| Crystal | Symmetry | Method | Lowest optical-branch frequency at the BZ center (negative for an imaginary mode) [cm⁻¹] |
|---|---|---|---|
| tetragonal PtPd$_{2}$Au | P4/mmm, tetragonal | EAM (force field) | 63.55 |